We ran DFT (r2SCAN) on the (11-20) surface of anti-CdCl2-type Cs2O (R-3m) (8.3 Å film) and found that its γ_surf is 0.22 J m-2.
We ran SevenNet-l3i5 (machine-learned potential) on the (010) face of TiWAl4 (Amm2, No. 38) (7.6 Å thick) and found that its γ_surf is 1.93 J m-2.
We ran MEAM (force field) on the (110) face of CsCl-type CoFe (10.1 Å thick) and found that its γ_surf is 2.48 J m-2.
When the (110) face of Heusler Co2FeSi (7.9 Å thick) is calculated with DFT-PBE, the γ_surf is 1.90 J m-2.